Computed values

Crystal, Symmetry, Theory, Result
4H-PbI₂, -, "an optimally tuned hybrid (PBE-based, with a spin-orbit correction)", calculated direct–fundamental bandgap difference (optimally tuned hybrid functional) 0.00 eV
BiCd₂As₃Cl₄, Pm, "an optimally tuned hybrid (PBE-based, with a spin-orbit correction)", calculated direct–fundamental bandgap difference (optimally tuned hybrid functional) 0.00 eV
potassium silver scandium oxide KAgSc₂O₄, P3̄m1, "an optimally tuned hybrid (PBE-based, with a spin-orbit correction)", calculated direct–fundamental bandgap difference (optimally tuned hybrid functional) 0.10 eV
potassium gold telluride KAuTe₂, P4/mbm, "an optimally tuned hybrid (PBE-based, with a spin-orbit correction)", calculated direct–fundamental bandgap difference (optimally tuned hybrid functional) 0.38 eV
barium iodide BaI₂, R3m, "an optimally tuned hybrid (PBE-based, with a spin-orbit correction)", calculated direct–fundamental bandgap difference (optimally tuned hybrid functional) 0.33 eV
Li6BeO4, Cmcm, an optimally tuned hybrid (PBE-based), calculated direct–fundamental bandgap difference (optimally tuned hybrid functional) 0.00 eV; tuned amount of Fock exchange in the short range 35.1 %; Wannier spread Ω of the orbital used for tuning 0.90 Å²
Cd₃O₂S, Cmc2₁, "an optimally tuned hybrid (PBE-based, with a spin-orbit correction)", calculated direct–fundamental bandgap difference (optimally tuned hybrid functional) 0.00 eV